First-principles data

r²SCAN+rVV10 predicts that P-3m1 PtSe2(0001) on R-3c Ga2O3(0001) (remark: this method failed a lab check: work of separation) has a work of separation (WoS) of 0.46 J m-2.

HSE06+SOC gives In₀.₇₅Al₀.₂₅As/In₀.₆₂₅Al₀.₂₅Ga₀.₁₂₅As₀.₈₁₂₅P₀.₁₈₇₅, coherently strained to (001)-oriented InP a conduction band step from In₀.₇₅Al₀.₂₅As to In₀.₆₂₅Al₀.₂₅Ga₀.₁₂₅As₀.₈₁₂₅P₀.₁₈₇₅ of 0.102 eV, a valence band step from In₀.₆₂₅Al₀.₂₅Ga₀.₁₂₅As₀.₈₁₂₅P₀.₁₈₇₅ to In₀.₇₅Al₀.₂₅As of 0.119 eV, a calculated E_g(In₀.₇₅Al₀.₂₅As) of 0.878 eV and a calculated E_g(In₀.₆₂₅Al₀.₂₅Ga₀.₁₂₅As₀.₈₁₂₅P₀.₁₈₇₅) of 1.099 eV.

r2SCAN predicts that RhGa on CdTe(110) has an energy per unit interface area of 1.01 J m-2.

r²SCAN+rVV10 predicts that cubic BP(111)B with a trigonal Li₂CeN₂(0001) overlayer has a work of separation (WoS) of 2.64 J m-2, a d_min (film–substrate) of 1.29 Å and an interface dipole (ID) of -3.72 eV.

r²SCAN+rVV10 gives Pb(111) bonded to NiSi₂(111) an interfacial cleavage energy of 1.14 J m-2, an effective work of adhesion min(W_sep, 2γ_metal) of 0.93 J m-2, a contact angle of 0 deg and an equilibrium interface separation d_eq of 2.58 Å.

r²SCAN+rVV10 gives P-3m1 La2O3(0001) on Im-3m Fe(111) (remark: this method missed its lab check) a film k-value (static, out-of-plane) of 24.9.

r2SCAN gives a crystalline W₃AlN₄ gate on a-ZrO₂, with 4.5 O/nm² at the interface (remark: a learned potential made the glass; this method failed its lab check) an effective workfunction Φ_eff of 4.213 eV.

r²SCAN with HSE06 band edges gives PdSb2 on CdTe(001) (remark: this method failed its lab check) an n-type Schottky barrier of 0.45 eV and a p-type Schottky barrier of 0.80 eV.

r²SCAN+rVV10 gives orthorhombic Ca₂Ge(011) with an orthorhombic Cu₂SnTe₃(010) overlayer (remark: this method failed a lab check: work of separation) a work of separation (WoS) of 1.52 J m-2.

HSE06+SOC predicts that Si₀.₆₂₅Ge₀.₂₅Sn₀.₁₂₅/Ge, coherently strained to (001)-oriented Si has a conduction band step from Si₀.₆₂₅Ge₀.₂₅Sn₀.₁₂₅ to Ge of 0.317 eV, a valence band step from Ge to Si₀.₆₂₅Ge₀.₂₅Sn₀.₁₂₅ of -0.339 eV, a calculated E_g(Si₀.₆₂₅Ge₀.₂₅Sn₀.₁₂₅) of 0.477 eV and a calculated E_g(Ge) of 0.455 eV.

r²SCAN+rVV10 gives tetragonal CdZnTe₂(112) [zincblende (110)] with a hexagonal Sc₂O₂S(0001) overlayer a work of separation (WoS) of 0.30 J m-2, a d_min (film–substrate) of 2.00 Å and an interface dipole (ID) of -0.56 eV.

r²SCAN+rVV10 with HSE06 band edges gives tetragonal LuVO₄(100) covered by orthorhombic Fe₃Al₂Si₄(001) (remark: this method failed a lab check: a barrier's change between two metals on one substrate) an n-type Schottky barrier of 0.45 eV and a p-type Schottky barrier of 3.97 eV.

r2SCAN predicts that AuW on amorphous HfO2 (remark: a learned potential made the glass; this method failed a lab check: effective work function on HfO₂) has an effective workfunction Φ_eff of 4.493 eV.

r²SCAN+rVV10 with HSE06 band edges predicts that monoclinic InNbO₄(110) covered by cubic YB₁₂(110) (remark: this method failed a lab check: a barrier's change between two metals on one substrate) has an n-type Schottky barrier of 1.32 eV and a p-type Schottky barrier of 3.55 eV.

r²SCAN with HSE06 band edges gives the Zr₅Pb₃/α-Ga₂O₃(0001) metal-semiconductor junction (remark: this method failed its lab check) an n-type Schottky barrier of -0.32 eV and a p-type Schottky barrier of 4.94 eV.

r²SCAN with HSE06 band edges predicts that a W₃Co gate on a-HfSiO₄ (remark: a learned potential made the glass; doubtful) has a p-type Schottky barrier of 4.547 eV.

r²SCAN+rVV10 gives tetragonal Sr₂ZnN₂(110) with a tetragonal Pd₄S(001) overlayer (remark: this method failed a lab check: work of separation) a work of separation (WoS) of 1.96 J m-2.

r²SCAN+rVV10 with HSE06 band edges predicts that F-43m BP(110) on C2/m BaBiO3(111) has a valence band step from BaBiO₃ to BP of 0.11 eV and a conduction band step from BaBiO₃ to BP of 1.47 eV.

HSE06+SOC predicts that GaAs₀.₁₈₇₅Sb₀.₈₁₂₅/InAs₀.₉₃₇₅Sb₀.₀₆₂₅, coherently strained to (001)-oriented GaSb has a conduction band step from GaAs₀.₁₈₇₅Sb₀.₈₁₂₅ to InAs₀.₉₃₇₅Sb₀.₀₆₂₅ of -0.625 eV, a valence band step from InAs₀.₉₃₇₅Sb₀.₀₆₂₅ to GaAs₀.₁₈₇₅Sb₀.₈₁₂₅ of 0.462 eV, a calculated E_g(GaAs₀.₁₈₇₅Sb₀.₈₁₂₅) of 0.371 eV and a calculated E_g(InAs₀.₉₃₇₅Sb₀.₀₆₂₅) of 0.208 eV.

r²SCAN+rVV10 gives monoclinic Ga₂O₃(100) with a cubic Rb₂Se(110) overlayer a work of separation (WoS) of 0.76 J m-2, a d_min (film–substrate) of 2.53 Å and an interface dipole (ID) of -1.77 eV.

r²SCAN+rVV10 predicts that Y(0001) bonded to Ti-ended Ti₂AlN(0001) has an equilibrium interface separation d_eq of 2.76 Å.

r²SCAN+rVV10 with HSE06 band edges predicts that benitoite-type BaTiSi₃O₉(0001) on top of orthorhombic K₂Se₃(110) has a valence band step from K₂Se₃ to BaTiSi₃O₉ of -2.60 eV and a conduction band step from K₂Se₃ to BaTiSi₃O₉ of 0.99 eV.

r²SCAN with HSE06 band edges gives the GdB₆/InAlAs₂(001) metal-semiconductor junction (remark: this method failed its lab check; 4f levels left out) an n-type Schottky barrier of 0.14 eV and a p-type Schottky barrier of 1.22 eV.

dielectric-dependent PBE0 gives a film of a-Ti₀.₈Sc₀.₂O₁.₃₈N₀.₃₅ on GaN (remark: a learned potential made the glass) a calculated electronic band gap of the insulating layer of 3.523 eV.

r²SCAN+rVV10 predicts that tetragonal CuAlS₂(110) with a stannite-type Cu₂CdGeTe₄(001) overlayer has a work of separation (WoS) of 0.30 J m-2, a d_min (film–substrate) of 2.31 Å and an interface dipole (ID) of -0.48 eV.

r2SCAN gives Ge_Si at the TiSi(111)/Si(001) interface (sheet concentration of 0.56×10¹⁴ atoms/cm²) (remark: an idealized interface; this method failed its lab check) a ΔE_seg (bulk Si → interface) of -0.12 eV, a segregation energy from bulk TiSi of -0.45 eV and a change in the conduction-band Schottky barrier with dopant segregation (doped − undoped) of -0.01 eV.

r²SCAN+rVV10 with HSE06 band edges predicts that trigonal Se(101̄0) covered by hexagonal Hf(101̄0) (remark: this method failed a lab check: a barrier's change between two metals on one substrate) has an n-type Schottky barrier of 1.14 eV and a p-type Schottky barrier of 0.43 eV.

r²SCAN+rVV10 gives orthorhombic PdSi(111) with a hexagonal Nb₂AlC(0001) overlayer a work of separation (WoS) of 4.56 J m-2, a d_min (film–substrate) of 2.52 Å and a junction contact potential of 0.03 eV.

r²SCAN+rVV10 gives monoclinic Gd₃BiO₃(100) with a fluorite-type PtIn₂(111) overlayer (remark: this method failed a lab check: work of separation) a work of separation (WoS) of 1.12 J m-2.

r²SCAN+rVV10 with HSE06 band edges gives monoclinic As₂Se₃(010) covered by trigonal Sc₂C(0001) (remark: this method failed a lab check: a barrier's change between two metals on one substrate) an n-type Schottky barrier of 0.94 eV and a p-type Schottky barrier of 1.03 eV.

r²SCAN+rVV10 with HSE06 band edges predicts that 1L MoS₂/Cu(111) (remark: this method failed a lab check: a barrier's change between two contacts, against spectra) has an n-type Schottky barrier of 0.493 eV and a p-type Schottky barrier of 1.585 eV.

r²SCAN with HSE06 band edges gives a crystalline MoTc gate on a-HfO₂, with 7 O/nm² at the interface (remark: a learned potential made the glass; doubtful) a p-type Schottky barrier of 3.368 eV.